Calculated properties

When Sc on the Ta site (Sc(Ta)) in ferroelectric LiTaO3 (μi = μi(pure element) for every species) is calculated with rev-vdW-DF2 with HSE06 band edges (remark: not checked against measurements), the formation energy with Fermi level in mid gap is 1.02 eV and the most stable charge with Fermi level in mid gap is -2 e. We ran RPBE on rescaled r²SCAN geometries on cleavage along a (100) plane doped with Cd at Cu sites in Cu in Fm-3m, cubic (cadmium sheet concentration 3.92/nm², equivalent to 1 in every 4 primitive planar cells, neutral supercell, split at an interlayer distance of 1.79 Å) (remark: the same calculation in r2SCAN missed its lab check) and found that its change in the relaxed work of separation per Cd atom (its segregation energy from the crystal to the new surface, negative if it embrittles) is -0.90 eV and its relative change in the relaxed work of separation (from the pure crystal's) is -21.4 %. When an O atom (bonded to 4 Zn; 3.19 Å from the defect) at interstitial H (charge -1; as a hydroxyl; nearest metals Zn at 2.5 Å, Zn at 2.5 Å, Zn at 2.6 Å, Zn at 2.6 Å and Zn at 2.9 Å) in amorphous gallium-zinc oxide (1:5 Ga:Zn) is calculated with r2SCAN (remark: not checked against measurements; a learned potential made the glass; it may ionize in a larger cell; metals trap two of the electrons, and in HSE06 such forms are almost never as stable as charge +1; includes a lasting rearrangement of the glass; without the cell's charged background, about 0.2 eV higher per unit of positive charge; with the core hole its sign may differ), the initial-state O 1s binding-energy shift (relative to its element's mean in the defect-free film) is -0.25 eV and the initial-state O 1s binding-energy shift (relative to the same atom without the defect) is 0.06 eV. When O on S's site next to Ti on Mo's site in 2H-MoS2 in P63/mmc (2H polytype, at the measured lattice, charge -2, Cs symmetry, atom: the defect's O, with 1 Ti and 2 Mo as neighbours) is calculated with r2SCAN, the on-site force constant (stiffest axis, with all other atoms held) is 15.6 eV/Å², the on-site force constant (middle axis, with all other atoms held) is 13.0 eV/Å² and the on-site force constant (softest axis, with all other atoms held) is 11.5 eV/Å². When H adlayer on the Al-terminated Ni2Al3(10-11) surface (lateral cell area: 1.21 nm²) is calculated with r²SCAN+rVV10//rev-vdW-DF2 (remark: not checked against measurements; the surface itself rearranges; at best metastable in rev-vdW-DF2), the mean formation energy per adsorbate (24.0 per nm², against H2(g)) is -0.05 eV. When the aqueous reaction HCl + Ti(OH)3(NHTiF3) → TiF3Cl + Ti(OH)3(NH2) (undissociated molecules at 1 mol/L in pure water, no explicit solvent) is calculated with ωB97M-V/SMD//B3LYP-D4 (remark: checked against only a few measurements), the Gibbs energy of reaction at 25 °C is -82.1 kJ/mol and the electronic energy of reaction is -93.2 kJ/mol. When an interstitial H atom near the interface of a HfO2 layer on Ge(001) (1.4 Å into the amorphous HfO2 from interface 2, the lower (001) face of Ge against HfO2, bonded to 1 O at charge +1, bonded to 2 Hf at charge -1) is calculated with HSE06 (remark: one site in one model; one charge is only metastable; includes a wider rearrangement of the stack; its depth differs with its charge; this method missed its lab check), the transition level above valence band of Ge (+1/-1) is 2.13 eV, the transition level below conduction band of Ge (+1/-1) is -1.46 eV, the transition level above valence band of amorphous HfO2 (+1/-1) is 3.91 eV and the transition level below conduction band of amorphous HfO2 (+1/-1) is 1.65 eV. We ran rev-vdW-DF2 on subsurface interstitial N under the Si-terminated TaSi2(10-12) surface (the most weakly bound atom of an adsorbed layer of 9.8 N atoms/nm² (10 per cell), with the others left on the surface, most stable site 2.15 to 4.3 Å deep) (remark: the layer reconstructs the surface, and other reconstructions may be lower) and found that its largest displacement of a host atom (in the cell, from all its N atoms together) is 1.46 Å and its strain energy of the host lattice (in the cell, from all its N atoms together) is 8.59 eV. We ran RPBE ΔSCF on r²SCAN+rVV10 geometries on an F atom (bonded to Al of the surface; one of 2 alike) of reacted hexafluorobutadiene (split into 2 × F (on Al) and C4F4 (on Al)) on clean (111) surface of aluminum (surface concentration Γ = 0.91 nm⁻²) (remark: not checked against measurements; other products may be lower) and found that its core-level F 1s binding-energy shift (relative to F bonded to C in gaseous C4F6, F-C 1.31 Å, after adding the adsorbate-free surface's work function) is -6.98 eV. We ran r²SCAN molecular dynamics on the tellurium recoil atom in Sb2Te3 (tetradymite, 6 × Sb coordination, 140-atom box at 0 K, r2SCAN+rVV10 equilibrium lattice, recoil about 3° off [10-10] and 36° off a bond, impact parameter 1.9 Å to the Sb atom 2.6 Å downstream, one 10.9 eV trajectory) and found that its distance of the struck atom from its site (at 82.1 fs) is 2.31 Å, its distance of the struck atom from its site (at 118.16 fs) is 2.69 Å, its distance of the struck atom from its site (at 178.16 fs) is 2.65 Å, its distance of the struck atom from its site (at 260.66 fs) is 1.98 Å, its distance of the struck atom from its site (at 395.59 fs) is 0.27 Å and its distance of the struck atom from its site (at 590.59 fs) is 0.40 Å. When the reaction Si-O + HCl → Si-Cl + H-O of one molecule with one Si-O bond in amorphous-phase HfSiO4 (one bond chosen for product stability, 1.6 Å long, coordination 4 O at the attacked Si and 2 Si at the leaving O, angle at that O 130°) is calculated with PBE0-D3(BJ) on r²SCAN+rVV10 geometries (remark: the same calculation in r2SCAN+rVV10 missed its lab check on reaction energies; a learned potential made the glass; the search is unsure in glasses with a metal; the molecule splits at another bond first; the attacked bond doesn't fully break), the reaction energy (from the free gas and the empty glass, negative if favourable) is -0.69 eV. When one impact of a neutral 25 eV Ar atom on Si(111) with one CH3 on each top-layer Si atom (normal incidence, aimed 0.1 Å from the highest Si atom, on a line passing 0.96 Å from H 2.3 Å above the top and 0.99 Å from H 2.3 Å above the top, slab at 0 K, depth measured below the host's highest atom, negative above it) is calculated with r²SCAN molecular dynamics (remark: one trajectory, not a mean), the kinetic energy of the slab (at 1.2 fs) is 0.00 eV, the kinetic energy of the slab (at 7.1 fs) is 0.00 eV, the kinetic energy of the slab (at 13.1 fs) is 0.18 eV, the kinetic energy of the slab (at 19.8 fs) is 3.49 eV, the kinetic energy of the slab (at 31.5 fs) is 11.38 eV and the kinetic energy of the slab (at 72.1 fs) is 13.71 eV. When an H on metal at an O vacancy holding one H (charge -1; with two electrons trapped on metals) in amorphous indium-gallium oxide (1:5 In:Ga) is calculated with r2SCAN (remark: such values missed their lab check, which had only other elements; a learned potential made the glass; some sites may ionize in a larger cell; some sites aren't minima in HSE06; some sites include a lasting rearrangement of the glass; most sites are probably less stable than at charge +1), the size of the quadrupole coupling C_Q of ²H (mean over 29 sites) is 0.075 MHz, the size of the quadrupole coupling C_Q of ²H (lowest of 29 sites) is 0.036 MHz, the size of the quadrupole coupling C_Q of ²H (highest of 29 sites) is 0.112 MHz, the scatter (1σ) of the size of the quadrupole coupling C_Q of ²H (over 29 sites) is 0.018 MHz, the size of the quadrupole coupling C_Q of ²H (mean over the 6 sites where it's bonded to 1 Ga) is 0.077 MHz and the size of the quadrupole coupling C_Q of ²H (mean over the 13 sites where it's bonded to 2 Ga) is 0.082 MHz. When F on the Te site (F(Te)) in sphalerite ZnTe (charge state +1, off-center F, free-carrier scattering neglected) is calculated with HSE06 (partly with r²SCAN force constants) + T-matrix and Boltzmann transport (remark: the same calculation in r2SCAN missed its lab check on dopants that give free carriers; the defect's scattering is probably a little low), the threshold defect concentration (lowering the lattice thermal conductivity at 300 K by 10%) is 3.6e+18 cm⁻³ and the threshold defect concentration (lowering the lattice thermal conductivity at 300 K by 50%) is 5.1e+19 cm⁻³. When a Ga atom (bonded to 4 O; 3.21 Å from the defect) at an O vacancy holding one H (charge +1; as H on metal; the missing O was bonded to 3 Ga; nearest metals Ga at 1.6 Å, Ga at 1.9 Å, Ga at 3.0 Å, Ga at 3.2 Å and Ga at 3.6 Å) in amorphous gallium-zinc oxide (5:1 Ga:Zn) is calculated with r2SCAN (remark: not checked against measurements; a learned potential made the glass; includes a lasting rearrangement of the glass; without the cell's charged background, about 0.2 eV higher per unit of positive charge; with the core hole its sign may differ), the initial-state Ga 1s binding-energy shift (relative to its element's mean in the defect-free film) is 0.23 eV and the initial-state Ga 1s binding-energy shift (relative to the same atom without the defect) is 0.52 eV. We ran LDA on layered hexagonal (held flat) AlN with Ga on 12.5% of the cation sites and La on 12.5% of the cation sites (stress-free, one quasi-random Al36Ga6La6N48 cell) (remark: the same calculation in HSE06 missed its lab check) and found that its theoretical band gap (counting any defect levels) is 1.9 eV. We ran HSE06 on N_O near the a-Al2O3/a-InGaZnO4 interface (2.6 Å into the amorphous Al2O3 from interface 2, at a site bonded to 2 Al, Fermi level at the VBM of amorphous InGaZnO4, against N2 molecules and O2 molecules) (remark: one site in one model; not checked against measurements) and found that its formation energy (charge 0) is 5.23 eV and its formation energy (charge -1) is 7.89 eV. We ran HSE06-D3(BJ)//r²SCAN+rVV10 on the etch step (*N)2SiF2 + H(g) → (*N)SiF2• + *NH (H• breaking the Si-N back bond, from the N side; once the site has reacted with 1 HF) on a-Si3N4 (4.3 F nm⁻², 4.3 NH nm⁻²) (initial bond lengths of one Si at the site: Si–F 1.58, 1.58 Å and Si–N 1.72, 1.74 Å, 1.74 Å bond cleaved, 1.16 nm² cell) (remark: its edge-sharing tetrahedra may be unusually reactive; one patch of a glass that a learned potential made; one site of one small amorphous model; the surface is metastable, as it has a lower form) and found that its theoretical gap of the thin slab with its surface states (with the products adsorbed) is 3.25 eV. When the gas-phase protolysis Si(CH3)4 + HBr → SiBr(CH3)3 + CH4 is calculated with CCSD(T)//ωB97X-D3(BJ) (remark: the same calculation in ωB97M-V missed its lab check on activation energies; its basis overbinds saddles with such heavy atoms, so the barrier is probably too low), the activation enthalpy at 298 K (from separated reactants, singlet path) is 146.6 kJ/mol. We ran rev-vdW-DF2//r²SCAN+rVV10 on the reaction ZrI* + 3 F* → Zr vacancy + ZrF3I(g) at a top Zr atom (originally bonded to 6 F; already out on the surface, 6.4 Å from its lattice site) on fluorinated monoclinic ZrO2(-111), with 18.0 F per nm² (in a rebuilt form of the surface, 1.33 nm² cell) (remark: not checked against measurements; the surface has many rebuilt forms, and lower ones may exist; the surface is metastable, as it has a lower form) and found that its desorption energy of the etch product is 1.98 eV. When gaseous CoS (name: cobalt monosulfide) is calculated with binary-encounter-Bethe (BEB) theory on Hartree-Fock orbitals with an ωB97M-V threshold (remark: not checked against measurements), the total electron-impact ionization cross section at 70 eV is 7.72 Å², the total electron-impact ionization cross section at 100 eV is 7.43 Å², the total electron-impact ionization cross section at 200 eV is 6.04 Å², the total electron-impact ionization cross section at 500 eV is 3.75 Å² and the total electron-impact ionization cross section at 1000 eV is 2.35 Å². When Sr on the Ti site (Sr(Ti)) in rhombohedral BaTiO3 in R3m, rhombohedral is calculated with DD-RSH-CAM, the transition level above valence band (0/-2) is 1.65 eV and the transition level below conduction band (0/-2) is 3.54 eV. When thermal ALD of Co on Co(0001) from Co(CH2CHCH2)(CO)3, then N2O (doses: 10 Pa for 2 s then 100 Pa for 10 s, with 5 s purges) is calculated with a mean-field microkinetic model on rev-vdW-DF2 (worse than guessing on published processes) (remark: this model missed its lab check; may miss an oxide, with no Hubbard U; the model has no sink for the precursor's carbon, so any that stays limits growth; saturation is unsure, as dense layers rebuild the surface; self-limited growth), the net Co growth per cycle (300 °C) is 6.5 atoms/nm² and the net Co growth per cycle (400 °C) is 11 atoms/nm². We ran optB88-vdW//rev-vdW-DF2 on the reaction chd* → cyclo[CH2CHCHCHCHCH]* + H* on Ir(111) precovered with 1.9 (EtCp) per nm² (1.61 nm² cell, chd: 1,3-cyclohexadiene) (remark: the same calculation in rev-vdW-DF2 missed its lab check on clean surfaces' barriers; any barrier to entering the layer is left out) and found that its energy of the transition state relative to the gas-phase reactant is -1.46 eV. We ran RPBE on Ta/Ni(111) (single adatom, 1.5% biaxial compression) and found that its distance to the nearest Ni atom (at its lowest site) is 2.25 Å, its height above the clean surface's outermost atom (at its lowest site) is 1.68 Å, its Bader charge (at its lowest site) is 0.83 e and its magnitude of its Hirshfeld spin moment (at its lowest site) is 0.21 μB. We ran r²SCAN+rVV10 on the reaction SiHCl2* → SiHCl* + Cl* (decomposition of an adsorbed fragment; the group's Cl moves to a surface Ge atom that is bonded to its site, and its Si atom bonds to a surface Ge atom that is bonded to its site) at neighbouring atoms of two dimers in one row (Ge-SiHCl2 and Ge-H) on Ge(001)-(2×1), bare except at the reaction site (lateral cell area of 2.56 nm²) (remark: not checked against measurements; the reference surface relaxed to a lower form) and found that its reaction energy (to the product, at the best site found) is 0.11 eV. We ran LAK on r²SCAN geometries on an O atom (bonded to 1 In, 1 Ga and 1 Zn; 2.92 Å from the defect) at an O vacancy (charge +2; the missing O was bonded to 1 Ga and 3 Zn; nearest metals Ga at 1.8 Å, Zn at 2.0 Å, Zn at 2.3 Å, Zn at 2.5 Å and Ga at 2.9 Å) in amorphous In-Ga-Zn-O (In:Ga:Zn = 1:1:4) (remark: such values missed their lab check; a learned potential made the glass) and found that its quadrupole coupling C_Q of ¹⁷O is 4.73 MHz. We ran r2SCAN on interstitial O near the interface of amorphous La2O3 on amorphous SiO2 (4.4 Å into the amorphous La2O3 from interface 1, bonded to 2 La + 1 Si at charge +2, bonded to 2 La + 1 Si at charge -2) (remark: one site in one model; includes a wider rearrangement of the stack; the defect moves or rebonds away from this site; not converged with the cell's size; its depth differs with its charge; the same calculation in HSE06 missed its lab check) and found that its effective correlation energy U (charge +1) is -0.84 eV and its effective correlation energy U (charge 0) is 1.49 eV. When the band of the antisymmetric deformation of CH3 bonded to N (4 modes per cell) at the reacting site after the step O-HfCl3* + Me2NNH2 → O-HfCl2(NHNMe2)* + HCl (earlier: HfCl4 binds at O-H and loses Cl as HCl) on low-cristobalite SiO2(101) (single-silanol coverage: 4.9 nm⁻²) (A_cell = 1.6 nm²) is calculated with PBEsol (remark: not checked against measurements; the product may have lower forms; rough, from few k-points), the infrared intensity (per cell, summed over both in-plane directions) is 24 km/mol. We ran r²SCAN+rVV10 on Hf0.5Zr0.5O2, tetragonal, S.G. P42/nmc, 6.25% of cation sites occupied by Sn (lattice-matched to the polar phase's (001) plane under -2% biaxial strain, own minimum-energy orientation, cation disorder from a single Hf15Zr15Sn2O64 SQS) and found that its effective coordination number of Sn is 5.6, its effective coordination number of Hf is 6.1 and its mean bond length of Hf is 2.109 Å. We ran r²SCAN-D4//ωB97X-D3(BJ) on the gas-phase dissociative electron attachment e⁻ + V(SMe)4 → V(SMe)3⁻ (rearranged) + SMe (remark: not checked against measurements) and found that its thermochemical threshold energy at 0 K is 1.28 eV. We ran r2SCAN on Os in P63/mmc (in tension along [10-10], other stresses relaxed) and found that its volume change (at 1% tensile strain) is 0.6 %, its volume change (at 2.5% tensile strain) is 1.4 %, its volume change (at 5% tensile strain) is 2.9 %, its volume change (at 7.5% tensile strain) is 4.4 %, its volume change (at 10% tensile strain) is 5.9 % and its volume change (at 12.5% tensile strain) is 7.3 %.